Computed values

InAu5Cu2 in I4/mmm / r2SCAN / bulk modulus: 142 GPa
Cu2PtPd2Mn2 in C2/m / r2SCAN / net magnetic moment: 0.00 μB/atom